Computed values

| Formula | Symmetry | Case | Method | Formation energy [eV] |
|---|---|---|---|---|
| cubic RbCdF3 | Pm-3m | neutral F vacancy, 40-atom cell, from the pure elements | r²SCAN | 5.41 |
| Hf2SSe2Te | #6 | neutral point defect V_Se (site 1 of 2), 24-atom cell, from the pure elements | r²SCAN+D3(BJ) | 3.79 |